1. Ba3SnO4 in Pmn21: r2SCAN n-type DOS effective mass 1.3 m0, effective density of states for electrons at T = 300 K 3.6e+19 cm⁻³, gap to the next-higher conduction band 0.02 eV, effective mass (holes) 0.93 m0, density-of-states mass md* for holes 1.4 m0, effective valence band density of states (300 K) 4.2e+19 cm⁻³